At the MACE-MPA-0 (machine-learned potential) level, LaNiZnSi (space group No. 65) shows a lowest zone-center optical phonon frequency (negative if imaginary) of 61.86 cm-1.
At the PBEsol level, MoGeSi (space group No. 107) shows a lowest zone-center optical phonon frequency (negative if imaginary) of 202.7 cm-1.
According to PET-OMAD-S (machine-learned potential), PtPdTe$_{4}$ (space group No. 14) has a lowest zone-center optical phonon frequency (negative if imaginary) of 46.19 cm-1.
At the PBEsol level, HfZr$_{2}$N$_{3}$ (space group No. 139) shows a lowest zone-center optical phonon frequency (negative if imaginary) of 144.5 cm-1.
According to PBE, CoNiCu (space group I4mm) has a lowest zone-center optical phonon frequency (negative if imaginary) of 153.3 cm-1.
At the PBEsol level, Pt$_{3}$S$_{2}$Se$_{4}$ (space group No. 12) shows a lowest zone-center optical phonon frequency (negative if imaginary) of 97.43 cm-1.
According to SevenNet-0 (machine-learned potential), InGaNAs (space group No. 156) has a lowest zone-center optical phonon frequency (negative if imaginary) of 37.52 cm-1.
According to PBE, ZrRuNiSi$_{2}$ (space group No. 119) has a lowest zone-center optical phonon frequency (negative if imaginary) of 137.3 cm-1.
At the PBEsol level, Cs$_{5}$RbCl$_{6}$ (space group No. 164) shows a lowest zone-center optical phonon frequency (negative if imaginary) of 23.97 cm-1.
At the PET-OMat-S+D3(BJ) (machine-learned potential) level, Bi$_{2}$Sb$_{4}$Se$_{3}$Te$_{6}$ (space group No. 12) shows a lowest zone-center optical phonon frequency (negative if imaginary) of 34.40 cm-1.
According to MACE-MPA-0 (machine-learned potential), Pt$_{2}$NiCuAl$_{5}$ (space group No. 156) has a lowest zone-center optical phonon frequency (negative if imaginary) of 35.70 cm-1.
At the MACE-MPA-0+D3(BJ) (machine-learned potential) level, WMoS2Se2 (space group Pm) shows a lowest zone-center optical phonon frequency (negative if imaginary) of 93.01 cm-1.
According to SevenNet-l3i5+D3(BJ) (machine-learned potential), Sr$_{2}$NF (space group No. 166) has a lowest zone-center optical phonon frequency (negative if imaginary) of 89.79 cm-1.
At the PET-MAD-S 1.6 (machine-learned potential) level, Na4SbVAs4 (space group I222) shows a lowest zone-center optical phonon frequency (negative if imaginary) of -38.45 cm-1.
At the PBEsol level, CrSn$_{2}$ (space group No. 181) shows a lowest zone-center optical phonon frequency (negative if imaginary) of 44.38 cm-1.
At the MEAM (force field) level, MnFe$_{2}$Ni$_{3}$ (space group No. 10) shows a lowest zone-center optical phonon frequency (negative if imaginary) of 59.93 cm-1.
At the PET-OMat-S (machine-learned potential) level, Ni$_{2}$AsBi (space group No. 187) shows a lowest zone-center optical phonon frequency (negative if imaginary) of 111.5 cm-1.
At the PET-MAD-S 1.6+D3(BJ) (machine-learned potential) level, ordered Hf$_{0.8}$Ti$_{0.2}$Se$_{2}$ (space group No. 12) shows a lowest zone-center optical phonon frequency (negative if imaginary) of -38.87 cm-1.
At the PET-OMAD-S (machine-learned potential) level, TiTa$_{2}$Si$_{6}$ (space group No. 21) shows a lowest zone-center optical phonon frequency (negative if imaginary) of 112.2 cm-1.
At the PET-MAD-S 1.6 (machine-learned potential) level, Cd$_{3}$Zn$_{2}$Se$_{4}$Te (space group No. 8) shows a lowest zone-center optical phonon frequency (negative if imaginary) of 39.21 cm-1.
At the LDA level, ordered In$_{0.5}$Ga$_{0.5}$Se (space group No. 160) shows a lowest zone-center optical phonon frequency (negative if imaginary) of 45.58 cm-1.
At the MACE-MPA-0+D3(BJ) (machine-learned potential) level, Sb4Se3Te3 (space group Pm) shows a lowest zone-center optical phonon frequency (negative if imaginary) of 50.92 cm-1.
At the PBE+D3(BJ) level, ZrSnS2Se2 (space group P2/m) shows a lowest zone-center optical phonon frequency (negative if imaginary) of 32.28 cm-1.
According to PET-OMat-S (machine-learned potential), Ti2ZrCN2 (space group I4mm) has a lowest zone-center optical phonon frequency (negative if imaginary) of 187.6 cm-1.
At the SevenNet-l3i5 (machine-learned potential) level, Ir$_{3}$Ni$_{2}$ (space group No. 12) shows a lowest zone-center optical phonon frequency (negative if imaginary) of 87.00 cm-1.
According to PET-OMat-S (machine-learned potential), NbWMoC$_{3}$ (space group No. 38) has a lowest zone-center optical phonon frequency (negative if imaginary) of 147.9 cm-1.
At the MACE-MPA-0 (machine-learned potential) level, RuIrCo (space group No. 156) shows a lowest zone-center optical phonon frequency (negative if imaginary) of 99.31 cm-1.
According to EAM (force field), Fe$_{4}$Ni (space group No. 87) has a lowest zone-center optical phonon frequency (negative if imaginary) of 178.8 cm-1.
At the PET-OMat-S (machine-learned potential) level, MnVSi$_{2}$ (space group No. 4) shows a lowest zone-center optical phonon frequency (negative if imaginary) of 163.3 cm-1.
According to PBEsol, AuSn$_{2}$Sb$_{2}$ (space group No. 41) has a lowest zone-center optical phonon frequency (negative if imaginary) of 14.11 cm-1.
At the MEAM (force field) level, MnFe$_{2}$Ni (space group No. 123) shows a lowest zone-center optical phonon frequency (negative if imaginary) of 126.8 cm-1.
According to PBEsol, AuBiTe4 (space group P2/m) has a lowest zone-center optical phonon frequency (negative if imaginary) of 33.17 cm-1.